Calculated properties

r2SCAN predicts that B at the Σ3 (111)[1-10] symmetric tilt grain boundary in bcc Mo (solute concentration per unit boundary area: 1.45 nm⁻²) (remark: this method missed its lab check) has a ΔE_seg of the lowest-energy segregation site vs. the most stable bulk Mo site (negative = favourable) of -2.84 eV.